Simulation summary

Crystal, Space group, Theory, Result
IrCoCr2, No. 139, r²SCAN, mean net atomic charge of Cr from Bader analysis 0.73 e; mean net atomic charge of Co from Bader analysis -0.11 e; mean net atomic charge of Ir from Bader analysis -1.35 e
C13H13NO4, No. 2, r2SCAN+rVV10, mean net atomic charge of C from Bader analysis 0.28 e; mean net atomic charge of H from Bader analysis 0.21 e; mean net atomic charge of O from Bader analysis -1.25 e; mean net atomic charge of N from Bader analysis -1.39 e
Bi2GaZr3Hf3, No. 189, r²SCAN, mean net atomic charge of Hf from Bader analysis 0.78 e; mean net atomic charge of Zr from Bader analysis 0.97 e; mean net atomic charge of Ga from Bader analysis -1.81 e; mean net atomic charge of Bi from Bader analysis -1.72 e
AlLi5O4, No. 61, r²SCAN, mean net atomic charge of Li from Bader analysis 0.88 e; mean net atomic charge of Al from Bader analysis 2.53 e; mean net atomic charge of O from Bader analysis -1.74 e